DFT results

transition-state theory on optB88-vdW//r2SCAN+rVV10 run on pristine W(110), reaction Hf(NMe2)4 → Hf(NMe2)3* + NMe2* (Hf(NMe2)4 = tetrakis(dimethylamido)hafnium) at a full inhibitor layer of benzoic acid (bound by PhCOOH → C7H5O2* + ½ H2; 2.0 per nm²), 1.48 nm² cell, gas at 10 Pa (remark: not checked against measurements; the inhibitors move aside, over an unknown barrier; with estimated vibrations) finished: log10 k_fwd (k_fwd in s⁻¹, adsorbed reactant) at 250 °C = -13.1
transition-state theory on optB88-vdW//r2SCAN+rVV10 run on amorphous HfO2 surface bearing 6.7 OH groups per nm², reaction [C6H6N]* + Hf(NO3)4 → NO3* + [C6H6N]Hf(NO3)3 at a full inhibitor layer of aniline (bound by aniline + OH* → C6H6N* + H2O; 4.2 per nm²), less one molecule per cell,, 1.19 nm² cell, gas at 10 Pa (remark: not checked against measurements; from a constrained structure, not a true saddle; one patch of a glass that a learned potential made; with estimated vibrations) finished: log10 k_fwd (k_fwd in s⁻¹, adsorbed reactant) at 250 °C = 1.6